Simulation summary

* amorphous HfO<sub>2</sub>/amorphous In<sub>2</sub>O<sub>3</sub> heterostructure, O atom (bonded to 1 H at 0.97 Å, 2 In at 2.13 to 2.18 Å and 1 Hf at 2.49 Å; bonded to the added H; 0.7 Å into the amorphous In2O3 from the interface) at an O vacancy with added 2 H (charge +4; 2.1 Å into the amorphous In2O3 from the interface) in a stack: r2SCAN ΔSCF on HSE06 geometries (remark: atoms' shifts narrowly missed their lab check; one small model of the interface; the passivant doesn't stay bonded at the defect) ΔBE (O 1s, same atom, with defect minus without) 2.92 eV
* CaIn (space group I4/mmm), r2SCAN structure: HSE06 + Boltzmann transport with a constant relaxation time (remark: the same calculation in r2SCAN missed its lab check on Hall coefficients for a constant mean free path; a component's sign depends on the scattering that is assumed; so anisotropic that a polycrystal's value can lie far from the mean) 295 K ordinary Hall coeff. (low field, B along a, − for electrons, + for holes) 0.972 ×10⁻¹⁰ m³/C, ordinary Hall resistivity per unit field ρ<sub>H</sub>/B at 295 K for weak B along c (negative for electron-like conduction) 1.72 ×10⁻¹⁰ m³/C, direction-averaged ordinary low-field Hall coefficient R<sub>H</sub> at 295 K (negative for electrons) 1.22 ×10⁻¹⁰ m³/C
* gas-phase dissociative ionization e⁻ + GaCl2(NMe2) → GaCl(NMe2)⁺ + Cl + 2 e⁻: B2GP-PLYP-D3(BJ)//ωB97X-D3(BJ) (remark: not checked against measurements) thermochemical threshold at 0 K 11.51 eV
* B4 ZnO with 6.25 uncompensated O vacancies per 100 O sites, variable-cell relaxation to zero stress, Zn<sub>48</sub>O<sub>45</sub> supercell: DFT-r2SCAN (remark: not checked against measurements) longitudinal wave velocity along the c axis at constant electric displacement 6.05 km s⁻¹
* a shorted capacitor of polar (Pca21) Hf0.5Zr0.5O2 (001) between Ti-ended TiN(111) electrodes, 8 cation planes thick, ordered alloy, rock-salt TiN strained to fit the film, abrupt single-domain model, polarization counted from cubic fluorite: LDA on r2SCAN+rVV10 geometries (remark: the same calculation in r2SCAN+rVV10 missed its lab check; includes any change in the interface's bonding) Φ<sub>n</sub>(P away from electrode) − Φ<sub>n</sub>(P toward electrode) 0.26 eV
* gas-phase dissociative electron attachment e⁻ + Pt(CO)2(NCMe) → Pt(CO)(NCMe)⁻ + CO, NCMe: acetonitrile: B2GP-PLYP-D3(BJ)//ωB97X-D3(BJ) (remark: not checked against measurements) thermochemical threshold at 0 K 0.24 eV
* Zr silicate Zr-O scission by H<sub>2</sub>O<sub>2</sub>(aq) (cluster model Zr(OH)<sub>3</sub>-OSi(OH)<sub>3</sub>, no O-O scission), extra explicit waters: 3, etchant: 1 M, path: new group binds to the metal first: ωB97M-V/SMD//B3LYP-D4 (remark: this method missed its lab check; includes the metal's uptake of water; the metal may hold too few waters; forms with a further bridge, which can be much lower, were left out) electronic energy of the third intermediate relative to the separated reactants (with the bond whole and a new group other than water on the metal) -102.1 kJ/mol, relative electronic energy of TS4 (Zr–O bond breaking, separated reactants set to zero) -88.9 kJ/mol, electronic energy change from the isolated reactants to the product complex -99.5 kJ/mol
* tetragonal (P42/nmc) ZrO2 with Si on 6.25% of the cation sites, clamped to the polar phase's (111) plane at +2% biaxial strain, in its own lowest orientation, one quasi-random Zr30Si2O64 cell: DFT-PBEsol (remark: not checked against measurements; the tetragonal cell is distorted, and is tetragonal only on average) min(a<sub>pc</sub>, b<sub>pc</sub>, c<sub>pc</sub>) 5.064 angstrom, intermediate pseudo-cubic cell parameter 5.136 angstrom, longest pseudocubic lattice parameter 5.211 angstrom
* transition state for gas-phase oxidative addition of SiH<sub>2</sub>Cl<sub>2</sub> to Ru(CH<sub>2</sub>CHCHCH<sub>2</sub>)(CO)<sub>2</sub> to give RuH(CH<sub>2</sub>CHCHCH<sub>2</sub>)(SiHCl<sub>2</sub>)(CO)<sub>2</sub>, singlet channel, step 2 out of 2: ωB97X-D3(BJ) unsigned imaginary frequency ν<sub>i</sub> 375 cm-1, length of the additional C-Si bond between the two reactants 2.68 angstrom, MBO(C–Si) for the additional bond between reactants 1 and 2 0.23, sum of Hirshfeld atomic charges Σq over the fragment from reactant 1 0.22 e
* isolated system of one neutral barium atom and one neutral bismuth atom, screened-to-unscreened ratio of the internuclear potential, for the lowest state found: scalar-relativistic r2SCAN (remark: not checked against measurements; lacks spin-orbit coupling, which matters here) screening function of the repulsive pair potential at 2 Å 0.000291, screening function of the repulsive pair potential at 2.2 Å 0.000120, screening function of the repulsive pair potential at 2.4 Å 2.09e-05, screening function of the repulsive pair potential at 2.6 Å -3.25e-05, screening function of the repulsive pair potential at 2.8 Å -5.66e-05
* the aqueous oxidation of the Ge-Ge bond of Ge(OH)3-GeH3 (a cluster model of germanium) by peracetic acid, 3 further explicit waters, etchant at 1 mol/L, multistep oxidation: ωB97M-V/SMD//B3LYP-D4 (remark: this method missed its lab check) ΔG of the reactant complex vs. separated reactants (25 °C) 18.6 kJ/mol, ΔG‡(TS1) vs. separated reactants (Ge–O formation, 25 °C) 76.7 kJ/mol, relative Gibbs energy of the intermediate adduct (25 °C, separated reactants taken as zero) 66.7 kJ/mol, Gibbs energy at 25 °C of the 2nd TS (forming bond Ge–O, breaking bonds Ge–Ge and O–O) minus that of the separated reactants 120.5 kJ/mol, ΔG(separated reactants → product complex) at 25 °C -353.7 kJ/mol
* polar orthorhombic (Pca21) ZrO2 with Mg on 3.12% of the cation sites and Ta on 6.25% of the cation sites, stress-free, one quasi-random Zr29Ta2MgO64 cell: DFT-PBEsol (remark: not checked against measurements) polycrystalline bulk modulus in the Hill approximation 202 GPa, Hill average of the shear modulus, μ<sub>H</sub> 101 GPa